{"compound": "InP", "system": "pair made of Si substituting for In and antisite P on the In sublattice, charge +1, atom: In with 4 P at 2.54 to 2.64 Å, 4.1 Å from the defect", "method": "HSE06 ΔSCF on r²SCAN geometries", "remark": "such values missed their lab check, which had only other elements; one k-point can split like atoms by about 0.3 eV", "In 3d core-electron binding energy shift (ΔCEBE) relative to the pristine lattice [eV]": 0.47}
{"compound": "an extra Rh atom in hydrogenated amorphous carbon (a-C:H) with 36% H", "system": "Fermi level at mid-gap", "method": "DD-PBE0 on r²SCAN geometries", "remark": "not checked against measurements; the glass is a bond-switching model", "minimum-energy charge state q [e]": 0.00}
{"compound": "Hf2Si2O5N2 glass", "system": "one H2 molecule", "method": "transition-state theory on r²SCAN+rVV10", "remark": "not checked against measurements; a learned potential made the glass; uncertain by an order of magnitude or more; a real film may be far more permeable; in some cells what the saddle joins is unconfirmed, or the barrier is only a lower bound for its path", "log10 of the permeability coefficient in mol/(m·s·Pa) at infinite dilution and 25 °C, median over 5 simulation cells": -32.4, "log10 of the permeability coefficient in mol/(m·s·Pa) at infinite dilution and 200 °C, median over 5 simulation cells": -25.4, "log10 of the permeability coefficient in mol/(m·s·Pa) at infinite dilution and 400 °C, median over 5 simulation cells": -21.9, "log10 of the permeability coefficient in mol/(m·s·Pa) at infinite dilution and 900 °C, median over 5 simulation cells": -18.3}
{"compound": "second intermediate in the aqueous cleavage of the Si-O bond of SiF3-OAl(OH)2(H2O) (a cluster model of a silicate of Al) by water (helped by H3PO4)", "system": "3 further explicit waters, etchant at 1 mol/L, associative path; at this point: adduct", "method": "ωB97M-V/SMD//B3LYP-D4", "Wiberg bond index of the Si–O bond to the leaving group": 0.48, "IAO charge on the central Si atom [e]": 1.95, "leaving-oxygen IAO charge [e]": -0.86}
{"compound": "monoclinic HfO2", "system": "pair made of La substituting for Hf and C substituting for O, net charge 0, electron spin 1/2, host O site with 4 bonds to Hf averaging 2.20 Å, symmetry close to C1", "method": "r²SCAN on HSE06 geometries", "sum of C atomic spin populations [electrons]": 0.59, "sum of Hf atomic spin populations [electrons]": 0.08, "sum of La atomic spin populations [electrons]": 0.03, "sum of O atomic spin populations [electrons]": 0.31}
{"compound": "unsupported ultrathin film of rutile-phase SnO2 (P42/mnm) consisting of 6 cation planes parallel to (100)", "system": "2×1 in-plane cell, 1 excess O bonded as peroxide on each of the two surfaces per 30 Å²", "method": "r²SCAN+rVV10", "remark": "the same calculation in HSE06 missed its lab check; the k-mesh can miss a band edge", "ionization energy from the bulk VBM averaged over both surfaces [eV]": 9.14}
{"compound": "amorphous ternary oxide containing gallium and zinc in a mole ratio of 1 to 1", "system": "O atom (bonded to 1 Ga and 2 Zn; 3.37 Å from the defect) at an O vacancy holding one H (charge +1; as H on metal; the missing O was bonded to 2 Ga and 1 Zn; nearest metals Ga at 1.8 Å, Zn at 2.0 Å, Ga at 2.8 Å, Ga at 3.5 Å and Ga at 3.6 Å)", "method": "LAK on r²SCAN geometries", "remark": "such values missed their lab check; a learned potential made the glass", "NQCC C_Q for ¹⁷O [MHz]": -4.62}
{"compound": "amorphous mixed oxide of indium, gallium and zinc in the atomic proportions 10:1:1", "system": "O atom (bonded to 4 In; 3.54 Å from the defect) at an O vacancy holding two H (charge +2; as one H on metal and a hydroxyl; the missing O was bonded to 2 In and 1 Ga; nearest metals Ga at 1.8 Å, In at 2.0 Å, In at 2.3 Å, In at 3.2 Å and In at 3.5 Å)", "method": "DFT (r2SCAN)", "remark": "such values missed their lab check; a learned potential made the glass", "NQCC C_Q for ¹⁷O [MHz]": 2.33, "asymmetry ηQ of the quadrupole coupling tensor": 0.23}
{"compound": "CuAu-ordered GaAlAs2", "space_group": "P-4m2", "system": "Ba on Al's site, an ordered alloy", "method": "DFT (r2SCAN)", "closest barium–arsenic distance, charge state 0 [angstrom]": 2.92, "Ba displacement from the ideal lattice site, charge state 0 [angstrom]": 0.89, "closest barium–arsenic distance, charge state -1 [angstrom]": 2.97, "Ba displacement from the ideal lattice site, charge state -1 [angstrom]": 0.76}
{"compound": "clean In0.5Ga0.5As(110) surface", "system": "etch step *InCl2 + Cl2(g) → *InCl2-Cl + Cl (on 1 As and 1 In), where Cl is shared with In (Cl2 splitting its Cl-Cl bond; once the site has reacted with 2 Cl2), 1.46 nm² supercell", "method": "rev-vdW-DF2//r²SCAN+rVV10", "remark": "not checked against measurements; a barrierless path may exist; a lower path may exist; a surface atom is also pulled from its site; the alloy is an ordered stand-in; the saddle may be that of another motion", "Ea from the initial state of the path [eV]": 0.29, "energy of the TS referenced to the separated reactants [eV]": -0.37, "overall barrier (largest rise from any state to a later one) [eV]": 0.29}
{"compound": "Ti2AlC", "space_group": "P63/mmc", "system": "Zn diffusion by exchange with a vacancy, replacing aluminum, with an aluminum-site vacancy as its partner", "method": "DFT (r2SCAN)", "remark": "this method missed its lab check", "activation energy of diffusion at a fixed vacancy concentration [eV]": 0.81}
{"compound": "GaP", "system": "antisite Ga on the P sublattice, charge +1, spin 3/2, about Td symmetry, nucleus: P with 4 Ga at 2.36 Å, 6.68 Å from the atom with the most spin, mean of 12 alike", "method": "PBEsol on HSE06 geometries", "remark": "the ground state is unsure; the isotropic part lacks core polarization; in a test radical the isotropic part was over 25% off the all-electron value", "isotropic hfcc a(³¹P) [MHz]": -0.19, "b(³¹P) (A∥ = a + 2b) [MHz]": 0.59}
{"compound": "polar Pca2₁ phase of HfO2 with 12.5 cat.% Al and compensating vacancies on 3.12% of O sites", "system": "ε = -2% (biaxial), (111) film, Hf28Al4O62 SQS supercell, uniform P reversal along the tetragonal-mediated path", "method": "r²SCAN+rVV10", "remark": "a more distorted form of the stress-free polar phase is lower; the tetragonal structure is distorted", "V‡ per cation site [Å^3]": 32.38, "calculated energy gap (at the transition state) [eV]": 4.6}
{"compound": "AlN", "system": "Ir substituting for Al, defect charge -2, total spin 1, approximate point group C3v", "method": "DD-PBE0 on HSE06 geometries", "sum of Al atomic spin populations [electrons]": 0.17, "sum of Ir atomic spin populations [electrons]": 1.33, "sum of N atomic spin populations [electrons]": 0.51}
{"compound": "β-Si3N4(0001) surface terminated with 6.0 NH2 and 6.0 NH per nm²", "system": "band of the bend of NH bonded to two Si (mixed with the bend of CH bonded to two C and Ru; 2 modes per cell) at the reacting site after the step N-H* + Ru(EtCp)(dmpd) → N-Ru(EtCp)* + Hdmpd (dmpd = 2,4-dimethylpentadienyl), 1.5 nm² surface cell", "method": "r²SCAN+rVV10", "remark": "such values missed their lab check in r2SCAN+rVV10; the product may have lower forms", "harmonic vibrational frequency (intensity-weighted average) [1/cm]": 1212}
{"compound": "N vacancy with added 2 F near the interface of pseudomorphic Al0.25Ga0.75N on GaN(0001)", "system": "1.6 Å deep in GaN, interface 1, Ga-face (0001) GaN/Al0.25Ga0.75N", "method": "DFT (r2SCAN)", "remark": "one site in one model; not checked against measurements", "E_bind(2 F) referenced to free atoms, positive for binding, q = +1 for both initial and final states [eV]": 8.70, "energy to remove 2 F atoms to the free-atom limit, Fermi level at the top of the GaN valence band [eV]": 8.70, "binding energy vs. 2 free F atoms (bound if > 0), Fermi energy at the centre of the GaN gap [eV]": 8.70, "binding energy relative to 2 free F atoms (positive if bound), Fermi level at the CBM of GaN [eV]": 8.70}
{"compound": "CO2 adsorbed on bare Cu(100)", "system": "coverage 0.99 per nm², intact", "method": "r²SCAN+rVV10", "Q_Bader(adsorbate), net [e]": -0.05, "change in work function on adsorption (ΔΦ) [eV]": -0.13}
{"compound": "p(2×2) asymmetric-dimer reconstruction of clean Si(100)", "system": "Si atom (in C8H21N2Si; bonded to H and 2 N, and to Si of the surface) of reacted SiH2(NHtBu)2 (split into C8H21N2Si (on Si) and H (on Si)), adsorption density 0.42 nm⁻²", "method": "PBEsol ΔSCF on r²SCAN+rVV10 geometries", "remark": "its lab check passed, but had no case like this; other products may be lower", "Si 2p3/2 binding energy (referenced to the vacuum level of the adsorbate-free surface, calibrated to one measured line) [eV]": 106.08, "ΔBE(Si 2p3/2) vs. the substrate peak [eV]": 1.74}
{"compound": "Ir(acac)(CO)2 adsorbed on Ir(100)", "system": "acac: acetylacetonate", "method": "r²SCAN+rVV10//rev-vdW-DF2", "remark": "the same calculation in rev-vdW-DF2 missed its lab check", "surface binding energy of the adsorbate, Eb (negative if bound) [eV]": -4.10, "formation energy relative to Ir(s), CH4(g), H2O(g) and H2(g) [eV]": 6.91}
{"compound": "Zn on Si's site near the interface of pseudomorphic Si0.75Ge0.25 on Si(001)", "system": "2.0 Å into the Si from interface 1, at a site bonded to 4 Si", "method": "hybrid DFT (HSE06)", "remark": "one site in one model; this method missed its lab check", "energy of the -1/-2 charge transition level above the valence-band maximum of silicon [eV]": 0.67, "thermodynamic transition level (-1/-2), energy below the conduction band minimum of Si [eV]": 0.46}
{"compound": "H2O adsorbate on Mo(110) precovered with acetylacetonate (acac) at an areal density of 2.3 nm⁻²", "system": "1.75 nm² cell, acac: acetylacetonate", "method": "optB88-vdW//rev-vdW-DF2", "remark": "the same calculation in rev-vdW-DF2 missed its lab check on clean surfaces; the layer has a lower arrangement that the search missed", "surface binding energy of the adsorbate, Eb (negative if bound) [eV]": -0.84}
{"compound": "thermally driven ALD of NiAl on (100)-oriented, Al-terminated NiAl with the pulse sequence Ni(MeNC(Me)NMe)2 → Al(CH3)3", "system": "doses: 10 Pa for 2 s then 100 Pa for 10 s, with 5 s purges, Me-amd: N,N'-dimethylacetamidinate", "method": "a mean-field microkinetic model on RPBE//rev-vdW-DF2 (worse than guessing on published processes)", "remark": "this model missed its lab check; growth from the precursor alone may be false; the precursor already loosens a ligand as it lands; the model has no sink for the precursor's carbon, so any that stays limits growth; the cycles deposit an excess of the co-reactant's metal, with solid C favoured; the co-reactant alone keeps depositing its own metal", "net growth per cycle (GPC) of Al at 400 °C [atoms/nm²]": 12, "net growth per cycle (GPC) of Ni at 400 °C [atoms/nm²]": 0.00}
{"compound": "one H substituting for O in amorphous In-Ga-Sn oxide (In:Ga:Sn = 1:1:1)", "system": "per-site values, averaged", "method": "HISS", "remark": "a learned potential made the glass; not checked against measurements", "H incorporation energy per atom in the vacancy, referenced to H2 gas, charge 0 when empty and +1 when filled, Fermi level at the CBM (negative is favorable) [eV]": -0.11, "H incorporation energy per atom in the vacancy, referenced to H2 gas, charge +2 when empty and +1 when filled, Fermi level at the CBM (negative is favorable) [eV]": -0.65}
{"compound": "rhombohedral LaAlO3", "system": "pair made of an interstitial H atom and Hf substituting for Al, charge +1, C1 symmetry, local vibrational mode: the 3rd highest of 4", "method": "RPBE at r²SCAN's lattice", "remark": "its lab check passed, but had no case like this; may depend on the cell's size and k-points", "harmonic vibrational frequency [1/cm]": 843}
{"compound": "the gas-phase ion-pair formation e⁻ + Hf(NMe2)3(OAc) → Hf(NMe2)3⁺ + OAc⁻ + e⁻", "method": "B2GP-PLYP-D3(BJ)//ωB97X-D3(BJ)", "remark": "not checked against measurements", "thermochemical reaction threshold ΔE(0 K) [eV]": 7.95}
{"compound": "germanium (100)-(2×1) surface passivated with one OH and one H per dimer, OH groups in a line on one side of the dimer row", "system": "reaction O-H* + Si2Cl6 → O-Si(SiCl3)Cl2* + HCl (first ligand exchange; SiCl3 = trichlorosilyl), 1.28 nm² supercell", "method": "RPBE//r²SCAN+rVV10", "remark": "r2SCAN+rVV10 missed its lab check on barriers; a barrierless path may exist; a lower path may exist", "Ea, largest rise from a local minimum to a saddle point [eV]": 0.48, "apparent barrier referenced to separated reactants [eV]": 1.14, "reverse activation barrier, largest minimum-to-saddle rise [eV]": 0.66, "effective energy barrier including the desorption step (largest climb from any state to any later state) [eV]": 1.14}
{"compound": "hydrolytic cleavage in water of the silicon–chlorine bond on a halogen-etched silicon surface modeled as a Si(SiH3)3–Cl cluster", "system": "no further explicit solvent waters, etchant at 1 M, direct pathway, no adduct", "method": "PBE0-D3(BJ)/SMD//B3LYP-D4", "remark": "this method missed its lab check", "Gibbs free energy barrier at 25 °C (largest rise from the reactants or any preceding minimum) [kJ/mol]": 107.0, "log10 of the Eyring rate constant per bond (s⁻¹) in pure water at 25 °C": -5.9}
{"compound": "Ga2O3 in the amorphous phase", "system": "Ga atom (bonded to 4 O; 3.08 Å from the defect) at an O vacancy holding one H (charge -1; as H on metal; the missing O was bonded to 3 Ga; nearest metals Ga at 1.4 Å, Ga at 1.5 Å, Ga at 2.6 Å, Ga at 2.8 Å and Ga at 3.4 Å)", "method": "LAK on r²SCAN geometries", "remark": "such values missed their lab check; a learned potential made the glass; the structure isn't a minimum in HSE06; metals trap two of the electrons", "C_Q (e²qQ/h) of ⁷¹Ga [MHz]": 29.3}
{"compound": "ordered Hf0.5Zr0.5O2", "space_group": "Pc", "system": "pair made of Y substituting for Hf and W substituting for Hf, polar orthorhombic phase, Hf and Zr in alternate (001) planes, charge +1, atom: W with 7 O at 1.82 to 2.20 Å, part of the defect", "method": "PBEsol ΔSCF on r²SCAN geometries", "remark": "such values missed their lab check, which had only other elements", "W 4f core-level shift with respect to W_Hf in the +2 charge state [eV]": -0.15}
{"compound": "bare TiN(100)", "system": "surface Ti atom (bonded to H and 5 N, and to Si of the adsorbate; 0.1 Å below the adsorbate-free surface's top heavy atom) beside the adsorbed product of the step SiH4 → SiH3* + H*, coverage 0.86 per nm²", "method": "r²SCAN ΔSCF on r²SCAN+rVV10 geometries", "remark": "its lab check passed, but had no case like this; the program warned about the relaxation's electronic state; its calibration, in a metal, may not carry over; the product may have lower forms", "BE(Ti 2p3/2) relative to the Fermi edge with single-line experimental calibration [eV]": 454.88}
{"compound": "Nb_2 cluster supported on a WS2 monolayer", "system": "most favorable adsorption geometry found, cluster unreacted with the surface", "method": "r²SCAN+rVV10", "remark": "this method missed its lab check", "formation energy per metal atom (reference: bulk metal) [eV]": 3.68, "mean adsorption energy per atom relative to free atoms (positive = exothermic) [eV]": 3.08}
{"compound": "the gas-phase oxidative addition Ru(cymene) + HBr → RuH(cymene)Br", "system": "cymene: p-cymene", "method": "ωB97X-D3(BJ)", "distance in the product between the formerly bonded Br and H atoms [angstrom]": 2.85, "Mayer bond order of the broken Br-H bond in the product": 0.00, "Ru-Br distance in the product (new bond) [angstrom]": 2.41, "Ru–Br Mayer bond order in the product (new bond)": 0.90, "Ru-H distance in the product (new bond) [angstrom]": 1.60, "Ru–H Mayer bond order in the product (new bond)": 0.92}